First-principles data

Task: estimate the HSE result for the (10-10) dihafnium nitride surface [P-3m1, #164] (13.9-Å-thick slab).
Answer: density of states within about 0.2 eV of the Fermi energy 0.644 states/eV per atom

Q: What does r²SCAN give for a Ga substitutional on W (Ga(W)) in strontium tungstate [C2/c, #15] (substituted fraction x = 1/4) (remark: doubtful)?
A: The substitution energy is 9.20 eV.